{"compound": "intermetallic NbCrMnGa", "space_group": "F-43m", "method": "r2SCAN", "elastic stiffness C11 [GPa]": 277, "elastic stiffness C12 [GPa]": 125, "elastic stiffness C44 [GPa]": 121}